Simulation summary

According to DFT-r2SCAN, 33R-carborundum has a formation energy per atom of -0.36 eV per atom. When SiC (phase not stated) is measured, the formation enthalpy is -67 kJ/mol (298 K).